Calculated properties

compound & space group & case & functional & remark & result \\
\hline
CsTl2NbTe3Se & Cm & - & hybrid DFT (HSE06) & - & atomic volume 39.7 Å3/atom \\
(010) Pb2SeTe surface & C2/m & t_film = 4.4 Å & DFT-PBEsol & - & ionisation energy 4.75 eV \\
TaNbGe4 & C2/m & neutral antisite tantalum on the niobium sublattice, 48-atom simulation cell, with respect to the elemental phases & DFT (r2SCAN) & - & formation energy 0.31 eV \\
(010) K2HgTe2 surface & C2/m & t_film = 10.6 Å & DFT-PBEsol & - & electron affinity (EA) 3.00 eV \\
MgZr3 & R-3m & - & PET-MAD-S 1.6 (machine-learned potential) & - & isotropic shear modulus μ (Hill approximation) 14.07 GPa; VRH Young's modulus 39.35 GPa; elastic stiffness constant C11 105.6 GPa; elastic stiffness constant C12 44.41 GPa; elastic stiffness constant C13 39.73 GPa; elastic stiffness constant C33 120.2 GPa \\
(110) VPtGa surface & I4mm & t_film = 9.8 Å & MACE-MPA-0 (machine-learned potential) & - & surface energy σ 1.52 J/m2 \\
KSrSb & P63/mmc & - & MACE-MPA-0 (machine-learned potential) & - & lowest Γ-point phonon frequency excluding acoustic modes (imaginary reported as negative) 59.79 cm-1 \\
InTeI & C2/m & neutral vacant indium site, 36-atom supercell & r2SCAN+D3(BJ) & - & M_tot per cell 1 μB; largest atomic spin magnetic moment 0.387 μB \\
K7RbPd4S4Se4 & P1 & - & DFT (r2SCAN) & doubtful & conduction-band effective mass 0.63 m_0 \\
(010) Sc4BBrCl4 surface & C2/m & t_film = 3.6 Å & HSEsol & - & electron affinity (EA) 2.46 eV \\
Ti7NbN8 & R-3m & hydrogen incorporated on the nitrogen sublattice (site 2 of 4), with 12.5% hydrogen & MS-PBEl & - & mean density of states in a window of roughly ±0.4 eV centred on E_F 0.376 states/eV per atom \\
AuCu5 & Cmmm & - & rMS-RPBEl & doubtful: it includes the strain energy of another functional's geometry & ΔH_f -0.04 eV per atom \\